Simulation summary

r2SCAN+rVV10 run on PdSe (No. 84) finished: density = 7.78 g/cm³, energy above competing phases = -15 meV/atom, cohesive energy = 3.95 eV/atom, states at Fermi level = 0.05 per eV per atom [experimental value: density 7.8 g/cm³]
HSE run on SrLu2S4 (Pnma) finished: calculated least direct gap = 2.71 eV
r²SCAN run on NaGaH4 (No. 63) finished: bulk modulus = 16 GPa
r2SCAN+rVV10 run on Ta13W3 (No. 38) finished: formation energy = -0.03 eV/atom
Boltzmann equation in r2SCAN run on AgMg2InS4 (Cm) finished: mean lattice thermal conductivity at 300 K by the Boltzmann equation in r2SCAN = 1.80 W/(m K), lattice thermal conductivity in its worst direction at 300 K by the Boltzmann equation in r2SCAN = 1.15 W/(m K), ratio of the best direction's lattice thermal conductivity to the worst's at 300 K by the Boltzmann equation in r2SCAN = 2.23, mean width of the phonons, as a share of their frequency, at 300 K by the Boltzmann equation in r2SCAN = 3.10 %, share of the lattice thermal conductivity that is tunnelling between modes at 300 K by the Boltzmann equation in r2SCAN = 7.69 %
PBE0 run on LiLa2TaO6 (No. 14) finished: formation energy = -3.26 eV/atom
HSEsol run on Ge2Te3 (No. 162) finished: magnetic moment = 0.00 μB/atom
r²SCAN run on MgPtF6 (No. 225) finished: electronic permittivity by r2SCAN = 2.22